Simulation summary

When Ba on Bi's site in Aurivillius-phase SrBi2Ta2O9 (Cmc21) is calculated with DD-RSH-CAM, the nearest-neighbour Ba–O distance, charge state +3 is 2.60 angstrom, the distance of the Ba atom from the lattice site, charge +3 is 0.93 angstrom, the nearest-neighbour Ba–O distance, charge state +2 is 2.67 angstrom, the distance of the Ba atom from the lattice site, charge +2 is 0.90 angstrom, the nearest-neighbour Ba–O distance, charge state -1 is 2.62 angstrom and the distance of the Ba atom from the lattice site, charge -1 is 0.60 angstrom.
We ran DD-RSH-CAM on Ba on Al's site in MgAl2O4 spinel (Fd-3m) and found that its nearest-neighbour Ba–O distance, charge state -1 is 2.39 angstrom and its distance of the Ba atom from the lattice site, charge -1 is 0.05 angstrom.
When Ba(Be) in wurtzite beryllium oxide is calculated with HSE06 (remark: this charge state isn't settled), the nearest-neighbour Ba–O distance, charge state -2 is 2.24 angstrom and the distance of the Ba atom from the lattice site, charge -2 is 0.02 angstrom.